| Formula | Space group | System | Theory | Remark | Net magnetic moment [μB/atom] |
|---|---|---|---|---|---|
| SrCaNi₂O₄ | I4/mmm, no. 139 | - | DFT (PBEsol) | - | 0.10 |
| Na5CoSeO2 | P4/mmm | - | MS-PBEl | - | 0.22 |
| SmIrAl₆ | P4/mmm, no. 123 | - | PBEsol+SOC | not the ground state | 0.71 |
| Ba₃FeSn₂O₉ | P3̄m1, no. 164 | external pressure of 2.5 GPa | sX-LDA | - | 0.27 |
| TiNbMo₂O₆ | R3, no. 146 | external pressure of 2.5 GPa | r2SCAN meta-GGA | - | 0.30 |
| Ba₂SrRuS₆ | R3̄, no. 148 | - | TM | - | 0.36 |
| VMo₃Se₇Te | P3m1, no. 156 | - | HSE06+D3(BJ) | - | 0.09 |
| Rh₇Co | Fm3̄m, no. 225 | - | DFT (PBEsol) | not the ground state | 0.39 |
| CrMn₂Cl₆ | C2/m, no. 12 | - | DFT-LDA | - | 1.55 |
| Co6Sn5Al | Cmmm | spins ferromagnetic | r2SCAN meta-GGA | - | 0.44 |
| LaFe | Cmcm, no. 63 | - | rSCAN | - | 0.80 |
| K₂RuF₆ | P3̄m1, no. 164 | - | GAM | - | 0.22 |